Calculated properties

We ran rev-vdW-DF2 on Ga substituting for one W atom at a depth of 5.1 Å in Si-terminated tetragonal WSi2(112) and found that its Δz of Ga from the topmost clean-surface atoms (positive outward) is -5.03 Å, its deviation of the gallium atom from the regular lattice position is 0.08 Å, its nearest-neighbor Ga–Si distance is 2.68 Å, its nearest-neighbor Ga–W distance is 3.15 Å, its net charge on gallium (Bader partitioning) is 0.28 e and its maximal displacement magnitude among host atoms is 0.18 Å. We ran rev-vdW-DF2 on the Ga_Ni substitutional defect 0.7 Å beneath the Ni-terminated (100) surface of δ-Ni2Si (cell edges b₀ < a₀ < c₀, Ga sits off the site in the optimized structure) and found that its Δz of Ga from the topmost clean-surface atoms (positive outward) is 0.47 Å, its deviation of the gallium atom from the regular lattice position is 1.15 Å, its nearest-neighbor Ga–Ni distance is 2.47 Å, its nearest-neighbor Ga–Si distance is 2.48 Å, its net charge on gallium (Bader partitioning) is 0.25 e and its maximal displacement magnitude among host atoms is 0.22 Å. When Ga substituting for one Ru atom at a depth of 2.2 Å in Ru/Si-terminated RuSi(110) (CsCl structure) is calculated with rev-vdW-DF2, the Δz of Ga from the topmost clean-surface atoms (positive outward) is -2.03 Å, the deviation of the gallium atom from the regular lattice position is 0.18 Å, the nearest-neighbor Ga–Ru distance is 2.59 Å, the nearest-neighbor Ga–Si distance is 2.62 Å, the net charge on gallium (Bader partitioning) is 0.38 e and the maximal displacement magnitude among host atoms is 0.41 Å. We ran rev-vdW-DF2 on the Al-terminated Al3Ta(110) surface with one Al atom at 4.0 Å depth replaced by Ga and found that its Δz of Ga from the topmost clean-surface atoms (positive outward) is -3.97 Å, its deviation of the gallium atom from the regular lattice position is 0.00 Å, its nearest-neighbor Ga–Ta distance is 2.69 Å, its nearest-neighbor Ga–Al distance is 2.87 Å, its net charge on gallium (Bader partitioning) is -0.61 e and its maximal displacement magnitude among host atoms is 0.02 Å. When a single gallium solute atom on a substitutional site 2.4 Å below the (111) surface of aluminum is calculated with rev-vdW-DF2, the Δz of Ga from the topmost clean-surface atoms (positive outward) is -2.39 Å, the deviation of the gallium atom from the regular lattice position is 0.01 Å, the nearest-neighbor Ga–Al distance is 2.85 Å, the net charge on gallium (Bader partitioning) is -0.69 e and the maximal displacement magnitude among host atoms is 0.03 Å. We ran rev-vdW-DF2 on a single gallium solute atom on a substitutional site 4.6 Å below the (100) surface of tungsten and found that its Δz of Ga from the topmost clean-surface atoms (positive outward) is -4.65 Å, its deviation of the gallium atom from the regular lattice position is 0.01 Å, its nearest-neighbor Ga–W distance is 2.75 Å, its net charge on gallium (Bader partitioning) is -0.04 e and its maximal displacement magnitude among host atoms is 0.05 Å. We ran rev-vdW-DF2 on Al-terminated Al3Ti(110) with one Al atom in the surface plane replaced by Ga and found that its Δz of Ga from the topmost clean-surface atoms (positive outward) is -0.05 Å, its deviation of the gallium atom from the regular lattice position is 0.05 Å, its nearest-neighbor Ga–Al distance is 2.62 Å, its nearest-neighbor Ga–Ti distance is 2.81 Å, its net charge on gallium (Bader partitioning) is -0.95 e and its maximal displacement magnitude among host atoms is 0.02 Å.